DFT results

Formula  Space group  System  Theory  Average absolute chemical shielding of phosphorus-31 [ppm]  Intersite spread of the ³¹P chemical shielding σ_iso [ppm]
LiBeP  P4/nmm, no. 129  element: P  DFT-PBEsol  727  0
NaBeP  P4/nmm  element: P  r2SCAN-L  673  0
Be2PF  R-3m, no. 166  element: P  r2SCAN-L  745  0